Calculated properties

| formula | symmetry | theory | lowest optical phonon at the zone centre (negative if imaginary) [cm⁻¹] | mean electronic relative permittivity | long-wavelength refractive index (mean over directions) |
|---|---|---|---|---|---|
| ScAlSe2O6F2 | Pm | DFT (PBEsol) | 51.69 | 3.419 | 1.849 |